Computed values

Q: What does r2SCAN+rVV10 give for the (112) surface of Y4Ga2O in I4/mmm?
A: The surface energy per unit area is 1.25 J m⁻².

Q: What does r2SCAN+U+rVV10 give for a (001)-oriented surface of copper vanadium oxide (Cu<sub>5</sub>V<sub>2</sub>O<sub>10</sub>) in #2?
A: The surface energy per unit area is 0.62 J m⁻².

Task: estimate the r²SCAN result for the (111) surface of YRh16Pt7 in Cm.
Answer: surface energy per unit area 2.25 J m⁻²

Task: estimate the r²SCAN result for the Sc<sub>4</sub>As<sub>3</sub>Te (201) surface in #65.
Answer: surface energy per unit area 0.61 J m⁻²

Q: What does r²SCAN give for the (10-1) surface of MgZn7Te8O32 in C2?
A: The surface energy per unit area is 1.75 J m⁻².

Task: estimate the r²SCAN result for a (211)-oriented surface of V-Tc-Os compound V<sub>2</sub>TcOs in #225.
Answer: surface energy per unit area 3.26 J m⁻²

Q: What does r²SCAN give for a (110)-oriented surface of bismuth gallium nitride (BiGa<sub>15</sub>N<sub>16</sub>) in #229?
A: The surface energy per unit area is 0.70 J m⁻².

Task: estimate the r²SCAN result for the (111) surface of Ta2WSn in P42/mmc.
Answer: surface energy per unit area 2.47 J m⁻²

Task: estimate the r²SCAN result for the (211) surface of L12 AgAu3 in Pm-3m.
Answer: surface energy per unit area 1.04 J m⁻²

Q: What does r²SCAN give for a (001)-oriented surface of yttrium iridium silicide (Y<sub>2</sub>IrSi) in #38?
A: The surface energy per unit area is 1.04 J m⁻².

Task: estimate the r²SCAN result for a (010)-oriented surface of La-Nd-Co compound LaNd<sub>2</sub>Co in #62.
Answer: surface energy per unit area 0.84 J m⁻²

Q: What does r²SCAN give for the (3-2-12) surface of Hf3Rh4 in R-3?
A: The surface energy per unit area is 1.98 J m⁻².